formula & space group & theory & remark & result \\
\hline
AsTe & Fm-3m & r2SCAN+rVV10 & - & heat of formation 0.12 eV per atom \\
half-Heusler ScPtSb & - & HSE06+D3 & - & net spin moment 0.00 μB/atom \\
Zn3BeSe4 & P-43m & r2SCAN, of the electrons alone, at long wavelengths & - & birefringence 0.000; index of refraction (n) 2.484 \\
FeOCl-type hafnium nitride chloride & - & r2SCAN+D4 & - & volume per atom 19.6 Å³/atom \\
Ta4NiSi & P4/mcc & DFT-r2SCAN & - & volume per atom 15.8 Å³/atom \\
rock-salt PaAs & - & PBEsol, at 300 K with vibrations & - & mean atomic volume at T = 300 K from the PBEsol functional with lattice vibrations 23.55 Å³/atom \\
half-Heusler lithium zinc antimonide & - & DFT-r2SCAN & - & calculated minimum direct band gap 1.23 eV \\
sodium hexafluoroantimonate(V) (NaSbF$_6$) & Fm-3m & DFT-r2SCAN & without LO-TO splitting & highest phonon wavenumber at q = 0 (without LO–TO splitting) 655 cm-1 \\
NaSbSe$_2$ & C2/c & r2SCAN+rVV10 & - & maximum eigenvalue of the hole effective-mass tensor 0.81 m0; energy separation between the highest and second-highest valence bands at the VBM k-point 0.75 eV; smallest splitting between the lowest and next conduction bands near the conduction band minimum 0.00 eV; smallest energy separation to the next band among states near the valence band maximum 0.69 eV; heaviest directional mass among electrons and holes 4.46 m0 \\
MgBeTe$_2$ & I-42d & DFT-HSE06 & - & clamped-ion dielectric permittivity ε(∞) 5.95; wavenumber of the lowest optical phonon at the Γ point 69 cm-1; highest zone-centre phonon wavenumber with the longitudinal-optical (LO) correction 461 cm-1 \\
YAgCdP$_2$ & P3m1 & BEEF-vdW & - & heat of formation -0.64 eV per atom \\
hcp magnesium metal & - & DFT-r2SCAN & - & intraband plasma energy at the r2SCAN level 7.38 eV; r2SCAN resistivity of a square wire of width 8 nm at 300 K 13.4 μΩ cm; ρ$_{ph}$(77 K) from Ziman's formula with r2SCAN 0.52 μΩ cm; phonon-limited (1/ρ)(dρ/dT) at T = 300 K from r2SCAN 0.376 % per K; Drude momentum relaxation time at T = 300 K calculated with r²SCAN 21.7 fs; ratio of the largest to the smallest principal resistivity 1.19 \\